First-principles data

zincblende MgSe (+1.5% (001) biaxial strain) was studied in RS-DDH, where its calculated Eg equals 4.09 eV. Measurements on unstrained MgSe (zinc blende, F-43m) find a band gap of 4.05 eV (300 K).

Within HSE06 hybrid DFT, Fe4AsP (Imma) (remark: not the ground state; doubtful: it relaxed to a cell whose proportions differ from the given one's by over 8%) is found to have a calculated Eg of 0.00 eV.

Within HSE06 hybrid DFT, Sn3LaP4 (Pm-3m) is found to have a calculated Eg of 0.00 eV.

Within GGA-PBEsol, Mg3ZnO4 (C2/m) (-1.6% biaxial strain in the (010) plane) is found to have a calculated Eg of 3.35 eV.

MgGeZn2O4 (Pmm2) was studied in DD-r2SCANH, where its calculated Eg equals 3.37 eV.

Within HSE06 hybrid DFT, Zr3Mg (I4/mmm) (+0.75% (001) biaxial strain) is found to have a calculated Eg of 0.00 eV.

GaIr2Zr (I4/mmm) (using the TiIr2Ga cell parameters) was studied in DFT-LDA, where its calculated Eg equals 0.00 eV.

BiLu2Te (C2/m) was studied in HSE06 hybrid DFT, where its calculated Eg equals 0.00 eV.

Al2RuNb (P4/mmm) was studied in HSE06 hybrid DFT, where its calculated Eg equals 0.00 eV.

PtRh2V3 (P4/mmm) was studied in OFR2, where its calculated Eg equals 0.00 eV.

Within HSE06 hybrid DFT, TaLaO4 (Cmc21) is found to have a calculated Eg of 5.05 eV.

PbMg4SiO8 (P3m1) was studied in r2SCAN meta-GGA, where its calculated Eg equals 2.51 eV.